Simulation summary

compound  space group  system  functional  remark  result  observed
CoNi3Ge8  P4/mmm, tetragonal  -  SevenNet-l3i5 (machine-learned potential)  -  elastic constant C44 16.31 GPa  -
YCoAgB2  I-4m2, tetragonal  -  PET-OMat-S (machine-learned potential)  -  elastic constant C44 85.40 GPa; Poisson's ratio (Hill average) 0.287; longitudinal speed of sound in a polycrystal 5.901 km/s; transverse speed of sound in a polycrystal 3.226 km/s; elastic Debye temperature 458.0 K  -
Hf2CSi  R-3m  -  PET-OMAD-S (machine-learned potential)  -  elastic constant C44 81.70 GPa; Poisson's ratio (Hill average) 0.287; longitudinal speed of sound in a polycrystal 4.899 km/s; transverse speed of sound in a polycrystal 2.676 km/s; elastic Debye temperature 358.2 K  -
PtInAl2  P-3m1  -  PET-OMAD-S (machine-learned potential)  -  elastic constant C44 16.31 GPa; Poisson's ratio (Hill average) 0.342; longitudinal speed of sound in a polycrystal 3.921 km/s; transverse speed of sound in a polycrystal 1.923 km/s; elastic Debye temperature 236.3 K  -
SrSm  R-3m  -  MACE-MPA-0 (machine-learned potential)  -  elastic constant C44 7.73 GPa; Poisson's ratio (Hill average) 0.296; longitudinal speed of sound in a polycrystal 2.675 km/s; transverse speed of sound in a polycrystal 1.441 km/s; elastic Debye temperature 138.0 K  -
PtCu3Al  R3m  -  EAM (force field)  -  elastic constant C44 25.20 GPa; Poisson's ratio (Hill average) 0.368; longitudinal speed of sound in a polycrystal 3.745 km/s; transverse speed of sound in a polycrystal 1.709 km/s; elastic Debye temperature 243.0 K  -
Sc2AlN3  I4/mmm, tetragonal  -  DFT-PBEsol  -  elastic constant C44 182.9 GPa; Poisson's ratio (Hill average) 0.195; longitudinal speed of sound in a polycrystal 10.18 km/s; transverse speed of sound in a polycrystal 6.264 km/s; elastic Debye temperature 943.5 K  -
ZrCrN2  P4/mmm, tetragonal  -  SevenNet-l3i5 (machine-learned potential)  -  elastic constant C44 59.71 GPa; Poisson's ratio (Hill average) 0.331; longitudinal speed of sound in a polycrystal 7.265 km/s; transverse speed of sound in a polycrystal 3.654 km/s; elastic Debye temperature 549.5 K  -
Mg2CdHg2Te5  I-4m2, tetragonal  -  MACE-MPA-0 (machine-learned potential)  -  elastic constant C44 17.60 GPa; Poisson's ratio (Hill average) 0.329; longitudinal speed of sound in a polycrystal 3.039 km/s; transverse speed of sound in a polycrystal 1.534 km/s; elastic Debye temperature 154.9 K  -
Ag6InSn  P4/mmm, tetragonal  -  MACE-MPA-0 (machine-learned potential)  -  elastic constant C44 23.49 GPa; Poisson's ratio (Hill average) 0.384; longitudinal speed of sound in a polycrystal 3.068 km/s; transverse speed of sound in a polycrystal 1.330 km/s; elastic Debye temperature 166.8 K  -
LiAgTaNbO6  R3, rhombohedral  -  MACE-MPA-0 (machine-learned potential)  -  elastic constant C44 39.78 GPa; Poisson's ratio (Hill average) 0.290; longitudinal speed of sound in a polycrystal 5.011 km/s; transverse speed of sound in a polycrystal 2.723 km/s; elastic Debye temperature 394.6 K  -
VSnS4  P3m1, trigonal  -  MACE-MPA-0+D3(BJ) (machine-learned potential)  -  elastic constant C44 5.41 GPa; Poisson's ratio (Hill average) 0.325  -
B3InP4  P-4m2  -  MACE-MPA-0 (machine-learned potential)  -  elastic constant C44 33.40 GPa; Poisson's ratio (Hill average) 0.329; Vickers hardness (empirical estimate) 6.269 GPa; longitudinal speed of sound in a polycrystal 6.456 km/s; transverse speed of sound in a polycrystal 3.259 km/s; elastic Debye temperature 447.2 K  -
LaB12Si  P4/mmm, tetragonal  -  SevenNet-l3i5 (machine-learned potential)  -  elastic constant C44 12.51 GPa  -
Fe2Co3Pt3  R-3m, rhombohedral  -  EAM (force field)  -  elastic constant C44 63.11 GPa  -
rock salt CdTe  -  -  DFT-PBEsol  -  elastic constant C44 15.62 GPa; Poisson's ratio (Hill average) 0.330; longitudinal speed of sound in a polycrystal 3.415 km/s; transverse speed of sound in a polycrystal 1.719 km/s; elastic Debye temperature 191.2 K  CdTe (F-43m): Poisson's ratio 0.4, longitudinal speed of sound 3.08 km/s; CdTe (sphalerite, F-43m): Debye temperature 158 K (best fit to thermal property data); CdTe (zincblende, F-43m): transverse speed of sound 1.7 km/s (300 K)
Pt3Ag2Cu7  P-4m2, tetragonal  -  PET-OMat-S (machine-learned potential)  -  elastic constant C44 67.92 GPa  -
Na2TaNbO6  P4/mmm, tetragonal  -  MACE-MPA-0 (machine-learned potential)  -  elastic constant C44 72.86 GPa; Poisson's ratio (Hill average) 0.269; longitudinal speed of sound in a polycrystal 7.633 km/s; transverse speed of sound in a polycrystal 4.289 km/s; elastic Debye temperature 608.2 K  -
Mn6IrPt  P-6m2  -  PET-OMat-S (machine-learned potential)  -  elastic constant C44 120.3 GPa  -
Sn3CGe2  P3m1  -  PET-OMat-S (machine-learned potential)  -  elastic constant C44 27.12 GPa  -
Al2PN  P-4m2, tetragonal  -  DFT-PBE  -  elastic constant C44 86.48 GPa  -
CsPbI3  Pm-3m, cubic  keeping the CsPbBr3 lattice  r²SCAN+D3(BJ)  -  elastic constant C44 5.41 GPa; Poisson's ratio (Hill average) 0.343  -
Fe6CoNi  P4/mmm  -  EAM (force field)  -  elastic constant C44 116.4 GPa; Poisson's ratio (Hill average) 0.320; longitudinal speed of sound in a polycrystal 5.686 km/s; transverse speed of sound in a polycrystal 2.926 km/s; elastic Debye temperature 430.9 K  -
YScAl2N4  R-3m, rhombohedral  -  PET-MAD-S 1.6 (machine-learned potential)  -  elastic constant C44 145.1 GPa  -
Hg6S3Te2Se  P31m  -  PET-OMAD-S (machine-learned potential)  -  elastic constant C44 9.76 GPa; Poisson's ratio (Hill average) 0.383; longitudinal speed of sound in a polycrystal 2.873 km/s; transverse speed of sound in a polycrystal 1.252 km/s; elastic Debye temperature 137.2 K  -
chalcopyrite CdSnAs2  I-42d, tetragonal  -  PET-OMat-S (machine-learned potential)  -  elastic constant C44 26.71 GPa; Poisson's ratio (Hill average) 0.304; longitudinal speed of sound in a polycrystal 3.562 km/s; transverse speed of sound in a polycrystal 1.891 km/s; elastic Debye temperature 203.4 K  transverse speed of sound 2.06 km/s, Debye temperature 223 K (from elastic constants)
TaC  P63mc  -  PET-OMat-S (machine-learned potential)  -  elastic constant C44 57.83 GPa  -
Cd2SeTe  P3m1  -  DFT (LDA)  -  elastic constant C44 12.50 GPa; Poisson's ratio (Hill average) 0.364; longitudinal speed of sound in a polycrystal 3.430 km/s; transverse speed of sound in a polycrystal 1.586 km/s; elastic Debye temperature 170.3 K  -
In3GaSe3S  P3m1, trigonal  -  PET-OMat-S+D3(BJ) (machine-learned potential)  -  elastic constant C44 9.85 GPa  -
Ag2AlGaS4  I-4, tetragonal  -  PET-OMAD-S+D3(BJ) (machine-learned potential)  -  elastic constant C44 12.40 GPa  -
Ga2PSb  P-4m2, tetragonal  keeping the In2PSb lattice  DFT-PBE  doubtful  elastic constant C44 24.78 GPa; Poisson's ratio (Hill average) 0.012; longitudinal speed of sound in a polycrystal 3.487 km/s; transverse speed of sound in a polycrystal 2.451 km/s; elastic Debye temperature 251.4 K  -
Sc4C3  R-3m, rhombohedral  -  DFT (LDA)  -  elastic constant C44 54.20 GPa; Poisson's ratio (Hill average) 0.355; longitudinal speed of sound in a polycrystal 7.426 km/s; transverse speed of sound in a polycrystal 3.523 km/s; elastic Debye temperature 476.1 K  -